Simulation summary

| compound | symmetry | system | theory | V/N [Å3/atom] |
|---|---|---|---|---|
| WCo₂ | C2/m | - | GGA-PBEsol | 11.8 |
| SnPtO₄ | Cmmm | +1.5% (100) biaxial strain | r2SCAN+D3(BJ) | 11.7 |